CH adsorbate on Ru(0001)
functional: optB88-vdW//rev-vdW-DF2
remark: the same calculation in rev-vdW-DF2 missed its lab check
formation energy (against CH4(g) and H2(g)): 0.49 eV

BN(CH3)2 adsorbate on Mo(321)
functional: rev-vdW-DF2
remark: this method missed its lab check
formation energy (against BH3(g), NH3(g), CH4(g) and H2(g)): -1.43 eV

single H2O inserted as an intact molecule or an OH pair into an a-InGaZnO4 model cooled at 3 K/ps, at a site beside a void where it rests at charge 0 as two hydroxyls, with O bonded to Ga at 1.90 Å, In at 2.29 Å, and O bonded to Ga at 1.99 Å, Ga at 2.05 Å, Zn at 2.21 Å, Fermi level at the conduction band minimum, against water vapour
functional: r2SCAN meta-GGA
remark: a learned potential made the glass; not checked against measurements, and a related check on crystals missed; without dispersion; one site in one model
formation energy (charge 0): -1.31 eV